Simulation summary

| compound | space group | theory | density of states within about 0.2 eV of the Fermi energy [states/eV per atom] | spin polarization near the Fermi level [%] | largest on-site spin moment [μ_B] |
|---|---|---|---|---|---|
| Ag3TiHf | P4mm, #99 | SCAN+rVV10 | 0.447 | 1.13 | 0.611 |